Simulation summary

Formula & Symmetry & Method & Remark & Enthalpy of formation [eV atom⁻¹] \\
\hline
HfPt5Al4 & P4/mmm & vdW-DF2 & - & -0.9 \\
IrPtCuAl & Pmmm & AM05 & - & -0.5 \\
Al5AsSb4 & R3m & r²SCAN & - & -0.3 \\
Y2Se2Te & Immm & OFR2 & doubtful: it includes the strain energy of another functional's geometry & -1.9 \\
MgRhZn & Pm & PET-MAD-S 1.6 (machine-learned potential) & doubtful & -0.4 \\
Hg6Se4TeS & Cm & HSE06 & - & -0.3 \\
LaYMn2Ru2P4 & C222 & SCAN & doubtful: it includes the strain energy of another functional's geometry & -1.0 \\
Pd3Ag2AuO6 & P2/m & HSE06 & - & -0.2 \\
Sr2IrNiO6 & Fm-3m & r²SCAN & - & -1.9 \\
BeZnTe2 & Pmc21 & GGA-PBEsol & - & -0.4 \\
Cd2PbS3 & P63mc & vdW-DF-cx & doubtful: it includes the strain energy of another functional's geometry & -0.6 \\
MnCoPtAu & Pmmm & GGA-PBEsol & not the ground state & 0.0 \\